Computed values

1. AuAlS$_2$ [C2/c]: HSE06 theoretical electronic band gap 1.49 eV
2. MgFeBr$_4$ [C2/m]: HSE06 theoretical electronic band gap 3.22 eV
3. NaNdO$_2$ [I4$_1$/amd]: HSE06 (remark: 4f levels left out) theoretical electronic band gap 4.93 eV
4. BaLaAgSe2S [Cmcm]: GW (G0W0@r2SCAN) theoretical electronic band gap 2.63 eV
5. Ba$_4$PHS$_2$ [Imma]: HSE06 theoretical electronic band gap 1.36 eV
6. Rb$_2$HgSeBr$_6$ [I4/mmm]: HSE06 theoretical electronic band gap 1.78 eV
7. Mg$_3$Cr$_2$Si$_3$O$_{12}$ garnet: HSE06 theoretical electronic band gap 5.59 eV
8. La6GeTe5 [C2/m]: HSE06 theoretical electronic band gap 0.00 eV
9. Pt2SnS6 [C2/m]: HSE06 theoretical electronic band gap 1.93 eV
10. SbPSe$_3$ [Pnma]: HSE06 theoretical electronic band gap 0.72 eV
11. Na3H2F [C2/c]: HSE06 theoretical electronic band gap 5.21 eV
12. FrTa(AsO$_4$)$_2$ [C2/m]: HSE06 theoretical electronic band gap 4.90 eV